DD-PBE0 on HSE06 geometries gives substitutional Mg on the B site (MgB) in h-boron nitride (at the measured lattice, charge +1, spin 1, about C3v symmetry, nucleus: N with 2 B at 1.43 Å and 1 Mg at 1.99 Å, with the most spin, mean of 3 alike) an a_iso(¹⁴N) of 24.2 MHz, a dipolar hyperfine coupling T of ¹⁴N (A∥ = A_iso + 2T) of 14.2 MHz, a quadrupolar coupling constant CQ for nitrogen-14 of 2.95 MHz and a N↑ − N↓ in the atom's Voronoi cell of 0.547 electrons.
DFT-HSE06 gives substitutional Ag on the Ga site (AgGa) in hexagonal gallium nitride (charge -1, spin 1/2, about C3v symmetry, nucleus: N with 4 Ga at 1.96 Å, 5.35 Å from the atom with the most spin) an a_iso(¹⁴N) of 4.89 MHz, a dipolar hyperfine coupling T of ¹⁴N (A∥ = A_iso + 2T) of 0.44 MHz, a quadrupolar coupling constant CQ for nitrogen-14 of 0.11 MHz, a η of 0.00, a N↑ − N↓ in the atom's Voronoi cell of 0.010 electrons and a site-projected net spin of s character (PAW sphere) of 0.002 electrons.